Compound	Symmetry	System	Theory	Remark	Result
MgFeIr2	Fm-3m, no. 225	-	r2SCAN	-	polycrystalline shear wave velocity 2.787 km/s; Debye temperature from elastic constants 384.1 K
Ca2YGa6	P6/mmm, no. 191	(10-10) face, 19.0 Å film	HSE12s	doubtful: it includes the strain energy of another functional's geometry	E_surf 0.96 J m⁻²
BaCoF6	R-3m, no. 166	(11-20) face, 7.3 Å film	r2SCAN	-	magnetic moment per atom 0.62 μB/atom
MgZn3Si2O8	Imm2	Li substituting for Mg, 1 in 4	MACE-MPA-0 (machine-learned potential)	-	substitution energy E_sub 1.24 eV
Ca5MgS6	C2/m, no. 12	(010) face, 11.8 Å film	GW (G₀W₀@r2SCAN)	-	computed band gap Eg 4.23 eV
MnHfF6	R-3, no. 148	Ta incorporated on the Hf sublattice, 1 in 4	r2SCAN	-	net μ_spin per cell 21 μ_B; maximum local spin moment 4.449 μ_B
germanium monosulfide (GeS)	Amm2, no. 38	neutral antisite Ge on the S sublattice (4-fold site), 24-atom cell	r2SCAN+rVV10	-	average nearest-neighbor outward relaxation at the defect site 0.010 Å; maximum host-atom displacement 0.160 Å
Au8Ag2InSn	C2/m, no. 12	-	r2SCAN	-	formation energy -0.07 eV atom⁻¹
Ba2GaTe4	P21/m, no. 11	neutral vacancy on the Te sublattice (site 3 of 3), 28-atom cell	r2SCAN+D3(BJ)-ATM	doubtful	electronic density of states near the Fermi level (within about 0.4 eV) 0.009 states/eV per atom
TaMo3S4Se4	-	N substituting for S (site 2 of 4) in a sheet, 1 in 12	vdW-DF-C09	doubtful: it includes the strain energy of another functional's geometry	substitution energy E_sub 1.15 eV
SnGa4S7	Pc, no. 7	Cl incorporated on the S sublattice (site 4 of 7), 1 in 14	LAK	doubtful: it includes the strain energy of another functional's geometry	substitution energy E_sub 1.49 eV
BaCu	R-3m	La substituting for Ba, 1 in 14	SevenNet-0 (machine-learned potential)	-	substitution energy E_sub 0.20 eV
Y4SnTe4	C2/m, no. 12	(010) face, 4.3 Å film	SCAN+rVV10	-	ionisation energy 4.62 eV
SrHOBr	C2/m	S substituting for O, 1 in 8	HSE06	-	substitution energy E_sub 2.96 eV
tantalum monoxide (TaO)	Pm-3m, no. 221	(110) face, 15.8 Å film	AM05	-	vacuum work function 2.91 eV
BaMg2AuSi	I4mm, no. 107	(100) face, 6.8 Å film	HSEsol	doubtful: it includes the strain energy of another functional's geometry	E_surf 0.98 J m⁻²